First-principles data

Ir(111) surface with a (2×2) overlayer of O in fcc hollows at 0.25 ML coverage, band of the bend of OH bonded to two Ir (mixed with the bend of CH bonded to two C and Ru; the lower in wavenumber of 2 such; one mode per cell) at the reacting site after the step RuCp2 → C10H9Ru* + H* (RuCp2 dissociates at a C-H bond of a ring), 1.0 nm² supercell | r2SCAN+rVV10 (remark: the product may have lower forms) | share of the named motion in the band: 58 %
amorphous InGaZnO_x (In/Ga/Zn molar ratio 2/1/3), O atom (bonded to 1 In, 1 Ga and 2 Zn; 3.93 Å from the defect) at interstitial H (charge +1; as a hydroxyl; nearest metals Zn at 2.5 Å, Zn at 2.5 Å, Zn at 2.6 Å, In at 2.7 Å and In at 3.2 Å) | LAK on r2SCAN geometries (remark: such values missed their lab check; a learned potential made the glass; includes a lasting rearrangement of the glass) | quadrupole coupling C_Q of ¹⁷O: 3.14 MHz
1L-SnSe2 on polar 1L-In2Te3 (α-In2Se3 type), commensurate 2×2/√3×√3 heterobilayer, twist angle 30°, strain applied to the polar layer, whose dipole points away from SnSe2 on its 6-fold coordinated face | rev-vdW-DF2 (remark: not checked against measurements; sensitive to the choice of valence shells) | interlayer binding energy: 14.04 meV/Å² | interlayer spacing between the facing atomic planes: 3.320 Å
adsorbed HCO on Ru(0001) (cyclopentadienyl precoverage 1.3 nm⁻²), 1.59 nm² surface supercell | r2SCAN+rVV10//rev-vdW-DF2 (remark: the same calculation in rev-vdW-DF2 missed its lab check on clean surfaces; an adsorbed state may be short-lived) | formation energy (against CH4(g), H2O(g) and H2(g)): 1.24 eV